Calculated properties

Calculations on the reaction Ru(C2H5)Cp(CO)2(g) + 2 H2(g) → Ru(s) + 7/2 C2H4(g) + 2 CO(g) with RPBE//rev-vdW-DF2 (remark: this method missed its lab check, putting depositions too far uphill) yield an electronic reaction energy ΔEr of 1.82 eV, a Gibbs free energy of reaction at 200 °C and 1 bar partial pressure of each gas of -0.26 eV, a Gibbs free energy of reaction at 300 °C and 1 bar partial pressure of each gas of -0.70 eV and a Gibbs free energy of reaction at 400 °C and 1 bar partial pressure of each gas of -1.13 eV.
Calculations on the reaction 4/3 AlH3(N(CH3)3)(g) + 2 MoOCl3(g) → Mo(s) + MoO2Cl2(g) + 4/3 AlCl3(g) + 4/3 N(CH3)3(g) + 2 H2(g) with RPBE//rev-vdW-DF2 (remark: this method missed its lab check, putting depositions too far uphill) yield an electronic reaction energy ΔEr of -3.58 eV, a Gibbs free energy of reaction at 200 °C and 1 bar partial pressure of each gas of -4.71 eV, a Gibbs free energy of reaction at 300 °C and 1 bar partial pressure of each gas of -4.93 eV and a Gibbs free energy of reaction at 400 °C and 1 bar partial pressure of each gas of -5.14 eV.